{"formula": "tetragonal Rb₂AgMnF₆", "sg": "I4/mmm", "xc": "r²SCAN+U", "heat of formation [eV atom⁻¹]": -2.6}